First-principles data

RbCePdTe₃ in P2₁/m / r2SCAN+rVV10 / first-neighbor distance r(Pd–Te): 2.65 angstrom / first-neighbor distance r(Ce–Te): 3.05 angstrom / first-neighbor distance r(Rb–Te): 3.64 angstrom
Cd₂RuF₈ in C2/m / DFT (r2SCAN) / first-neighbor distance r(Ru–F): 1.92 angstrom / first-neighbor distance r(Cd–F): 2.18 angstrom
CaCu₄In₈ in I4/mmm / DFT (r2SCAN) / first-neighbor distance r(Cu–In): 2.80 angstrom / first-neighbor distance r(Ca–In): 3.25 angstrom
BaLaAgS₃ in Pnma / r2SCAN+rVV10 / first-neighbor distance r(Ag–S): 2.49 angstrom / first-neighbor distance r(La–S): 2.93 angstrom / first-neighbor distance r(Ba–S): 3.12 angstrom
MgRh₂Ga in P4/mmm / DFT (r2SCAN) / first-neighbor distance r(Rh–Ga): 2.58 angstrom / first-neighbor distance r(Mg–Rh): 2.69 angstrom
ScRuAgIn in F4̄3m / DFT (r2SCAN) / first-neighbor distance r(Ru–In): 2.84 angstrom / first-neighbor distance r(Sc–Ag): 2.84 angstrom / first-neighbor distance r(Sc–Ru): 2.84 angstrom
SrCaPd4Ge2 in P-6m2 / DFT (r2SCAN) / first-neighbor distance r(Pd–Ge): 2.57 angstrom / first-neighbor distance r(Ca–Pd): 2.95 angstrom / first-neighbor distance r(Sr–Pd): 3.17 angstrom
HfRuPtAl in I4̄m2 / DFT (r2SCAN) / first-neighbor distance r(Hf–Pt): 2.74 angstrom / first-neighbor distance r(Hf–Ru): 2.74 angstrom / first-neighbor distance r(Ru–Al): 2.74 angstrom
Y₂Rh in Pnma / DFT (r2SCAN) / first-neighbor distance r(Y–Rh): 2.73 angstrom
NaLiNpO₄ in Imma / DFT (r2SCAN) / first-neighbor distance r(Np–O): 1.88 angstrom / first-neighbor distance r(Li–O): 2.04 angstrom / first-neighbor distance r(Na–O): 2.24 angstrom
C₁₂H₁₂Ag₂CoN₈ in P4̄2₁c / r2SCAN+rVV10 / first-neighbor distance r(C–H): 1.08 angstrom / first-neighbor distance r(C–N): 1.34 angstrom / first-neighbor distance r(Co–N): 1.96 angstrom / first-neighbor distance r(Ag–N): 2.07 angstrom
Mg₅IrAu₂ in Pbam / DFT (r2SCAN) / first-neighbor distance r(Mg–Ir): 2.67 angstrom / first-neighbor distance r(Mg–Au): 2.79 angstrom